formula	system	functional	remark	O-Ga separation at the saddle point (bond formed in the reaction) [Å]	H-Cl separation at the saddle point (bond formed in the reaction) [Å]	interatomic H-O distance in the activated complex (bond cleaved by the reaction) [Å]	interatomic Cl-Ga distance in the activated complex (bond cleaved by the reaction) [Å]	lower bound for the TS imaginary mode (magnitude) [1/cm]
GaN(0001) with three Cl for every four top Ga atoms	ligand transfer Cl* + Hacac → acac* + HCl, which hands acac to a top Ga atom (originally bonded to 3 N and 2 Cl), surface area of 1.05 nm² per cell	r²SCAN+rVV10	other bonds change too; the polar slab has an unscreened field	1.91	1.35	1.74	2.34	575